Crystal  Symmetry  Case  Functional  Remark  Result
Mo₃S₄Te₄V  #44  neutral sulfur vacancy (next to 2 Mo and 1 V), 24-atom cell  HSE06 hybrid DFT  -  electronic density of states near the Fermi level (within about 0.4 eV) 0.098 states/eV per atom
GeSb₃ScTe₇  #156  neutral germanium on the tellurium site (site 2 of 7), 36-atom cell  rVV10  doubtful  M_tot per cell 0.284 μB; largest local spin magnetic moment μ_spin 0.026 μB
HfSe₄V  #11  2D sheet, 2 layers  rVV10  -  electronic density of states near the Fermi level (within about 0.2 eV) 0.421 states/eV per atom; spin polarisation near the Fermi level 74.01 %; largest local spin magnetic moment μ_spin 1.176 μB
TeZn  #216  iridium substitutional on zinc, 1 in 16  MACE-MPA-0 (machine-learned potential)  -  substitutional energy 2.1 eV
Al₄AsPSb₂  #156  (112̄0) surface, 10.3 Å film  HISS  -  EA 3.7 eV
InO₆SbSr₂  #12  phosphorus substitutional on oxygen (3-fold site), 1 in 18  DFT (PBEsol)  -  calculated E_gap (HOMO-LUMO) 0.339 eV
Ba₃O₉PbTi₂  #164  nitrogen substitutional on oxygen (next to 2 Ti), 1 in 18  HSE06 hybrid DFT  doubtful: the run may have ended in a false, metastable or unconverged electronic or spin state  substitutional energy 5.5 eV
GaGe₂Ni₂  #59  -  DFT (PBEsol)  -  Debye temperature (elastic) 333.4 K
MnNiSe₃  #148  -  PBEsol+DMFT  not the ground state  largest screened d-shell local moment in the paramagnetic phase 2.767 μB; largest unscreened (instantaneous) d-shell local moment 3.117 μB
AlAsCa₂Ge  #11  (010) surface, 8.5 Å film  EV93  -  EA 2.8 eV
AlCa₃Mg₂  -  (110) surface slab, about 11 Å thick, with La for the outermost Ca  DFT (PBEsol)  -  electronic density of states near the Fermi level (within about 0.2 eV) 0.956 states/eV per atom
Br₄Cs₂I₂Tc  #139  neutral cesium vacancy, 36-atom cell, from the pure elements  r2SCAN meta-GGA  doubtful: a missing or small moment may come from starting with too little spin, or none  E_form 4.1 eV